DFT results

1. Os [P63/mmc], interstitial F, most stable site, F next to 4 Os: r2SCAN energy quantum of the softest of the three localised fluorine vibrations with the host held fixed 64 meV, ħω_2 of F in the frozen host (ω1 ≤ ω2 ≤ ω3) 64 meV, ħω_max of the three F modes (fixed host) 84 meV
2. reaction Al(N(CH3)2)3* → Al(N(CH3)2)2* + N(CH3)2* on Al-terminated RuAl(100) precovered with 1.9 (EtCp) per nm², in-plane cell area 1.61 nm²: harmonic transition-state theory on r²SCAN+rVV10//rev-vdW-DF2 (remark: the same calculation in rev-vdW-DF2 missed its lab check on clean surfaces' barriers; the layer rearranges into a higher form than its reference, and a lower one may exist; the layer has a lower arrangement that the search missed; the search may have missed a lower arrangement of the layer; may be too fast, as any rise to the separated fragments isn't counted) log₁₀ of the forward rate constant kf (s⁻¹) at 200 °C 2.7, log₁₀ of the forward rate constant kf (s⁻¹) at 300 °C 4.6, log₁₀ of the forward rate constant kf (s⁻¹) at 400 °C 5.9